Simulation summary

Calculations on the reaction WF6 → WF5* + F* (dissociative adsorption) on bare siloxane-terminated α-quartz SiO2(0001) (1.44 nm² cell) with transition-state theory on HSE06-D3(BJ)//r2SCAN+rVV10 (remark: r2SCAN+rVV10 missed its lab check on barriers; may be largely strain) yield a log10 of the rate constant of crossing the barrier in s⁻¹ (from the adsorbed state, 300 °C) of -12.6 and a log10 of the rate constant of crossing the barrier in s⁻¹ (from the adsorbed state, 400 °C) of -9.0.
Calculations on the reaction N-H* + InCl3 → N-InCl2* + HCl (first ligand exchange) on β-Si3N4(0001) with 6.0 NH2 and 6.0 NH per nm² (1.50 nm² cell) with transition-state theory on rev-vdW-DF2//r2SCAN+rVV10 (remark: r2SCAN+rVV10 missed its lab check on barriers; the products lie above the transition state) yield a log10 of the rate constant of crossing the barrier in s⁻¹ (from the adsorbed state, 100 °C) of 2.4, a log10 of the rate constant of crossing the barrier in s⁻¹ (from the adsorbed state, 200 °C) of 4.4, a log10 of the rate constant of crossing the barrier in s⁻¹ (from the adsorbed state, 300 °C) of 5.7 and a log10 of the rate constant of crossing the barrier in s⁻¹ (from the adsorbed state, 400 °C) of 6.6.
With transition-state theory on HSE06-D3(BJ)//r2SCAN+rVV10, we obtain for the reaction O-H* + WF6 → O-WF5* + HF (first ligand exchange) on hydroxylated rutile SnO2(110) with 4.7 terminal OH and 4.7 bridging OH per nm² (1.29 nm² cell) (remark: r2SCAN+rVV10 missed its lab check on barriers; sensitive to the slab's thickness; the products lie above the transition state) a log10 of the rate constant of crossing the barrier in s⁻¹ (from an intermediate, 100 °C) of 4.2, a log10 of the rate constant of crossing the barrier in s⁻¹ (from an intermediate, 200 °C) of 6.2, a log10 of the rate constant of crossing the barrier in s⁻¹ (from an intermediate, 300 °C) of 7.5 and a log10 of the rate constant of crossing the barrier in s⁻¹ (from an intermediate, 400 °C) of 8.4.
Calculations on the etch step (*Ge)(*Si)(*SiH)SiF + HF(g) + H2O(g) → (*Ge)(*Si)SiF2 + *SiH2 + H2O(g) (HF breaking the Si-Si dimer bond, with H2O as the proton's relay; Ge in place of one of the site's Si neighbours) on Si(100)-(2×1), with one H on each dimer atom (1.18 nm² cell) with transition-state theory on rev-vdW-DF2//r2SCAN+rVV10 (remark: r2SCAN+rVV10 missed its lab check on barriers) yield a log10 of the rate constant of crossing the barrier in s⁻¹ (from the adsorbed state, 250 °C) of 2.2 and a log10 of the rate constant of crossing the barrier in s⁻¹ (from the adsorbed state, 600 °C) of 6.1.
With transition-state theory on HSE06-D3(BJ)//r2SCAN+rVV10 with a ωB97M-V cluster correction, we obtain for the etch step (*Ge)(*Si)(*SiH)Ge(OH) + H2O(g) + H2O(g) → (*Si)(*SiH)Ge(OH)2 + *GeH + H2O(g) (H2O breaking the Ge-Ge back bond, with a second H2O as the proton's relay) on (2×1) Si0.5Ge0.5(100) with one hydrogen atom chemisorbed on each atom of the surface dimers (at the Ge that starts bonded to O at 1.81, Si at 2.40, Si at 2.47 and Ge at 2.45 Å, whose 2.45 Å bond breaks, 1.22 nm² cell) (remark: r2SCAN+rVV10 missed its lab check on barriers; one random arrangement of the alloy) a log10 of the rate constant of crossing the barrier in s⁻¹ (from the adsorbed state, 25 °C) of -25.0, a log10 of the rate constant of crossing the barrier in s⁻¹ (from the adsorbed state, 250 °C) of -9.5 and a log10 of the rate constant of crossing the barrier in s⁻¹ (from the adsorbed state, 600 °C) of -1.3.
Calculations on the reaction GaCl3(g) + H* → GaCl2* + HCl(g) (exchange with a surface group; the molecule's Cl atom bonds to the surface group's H atom, and the rest of the molecule stays on the surface) at a surface N atom on H-covered InN(000-1) (H on three top atoms in four, 1.30 nm² cell) with transition-state theory on r2SCAN+rVV10 (remark: not checked against measurements; the products lie above the transition state; the saddle may be that of another motion) yield a log10 of the rate constant of crossing the barrier in s⁻¹ (from the adsorbed state, 400 °C) of -7.3, a log10 of the rate constant of crossing the barrier in s⁻¹ (from the adsorbed state, 550 °C) of -3.3 and a log10 of the rate constant of crossing the barrier in s⁻¹ (from the adsorbed state, 700 °C) of -0.6.
With transition-state theory on RPBE//r2SCAN+rVV10, we obtain for the reaction H2Se(g) → SeH* + H* (dissociative adsorption) at the two atoms of one dimer (bare Ge and bare Ge) on unpassivated, adsorbate-free Ge(001) surface, 2×1 (2.56 nm² cell) (remark: r2SCAN+rVV10 missed its lab check on barriers) a log10 of the rate constant of crossing the barrier in s⁻¹ (from the adsorbed state, 300 °C) of 10.7, a log10 of the rate constant of crossing the barrier in s⁻¹ (from the adsorbed state, 400 °C) of 11.0 and a log10 of the rate constant of crossing the barrier in s⁻¹ (from the adsorbed state, 500 °C) of 11.1.
Calculations on the ligand transfer O* + Hacnac → O-H* + acnac* (acnac = 4-iminopent-2-en-2-olate), which hands acnac to a top Al atom (originally bonded to 3 O) on bare amorphous Al2O3 (1.11 nm² cell) with transition-state theory on ωB97M-V//r2SCAN+rVV10 (remark: not checked against measurements; one patch of a glass that a learned potential made) yield a log10 of the rate constant of crossing the barrier in s⁻¹ (from the adsorbed state, 150 °C) of 10.7, a log10 of the rate constant of crossing the barrier in s⁻¹ (from the adsorbed state, 250 °C) of 11.2 and a log10 of the rate constant of crossing the barrier in s⁻¹ (from the adsorbed state, 350 °C) of 11.5.